With r2SCAN-L, we obtain for NiCaO2 in No. 123 (at 4 GPa) (remark: doubtful) a net magnetic moment μ of 0.1 μB per atom.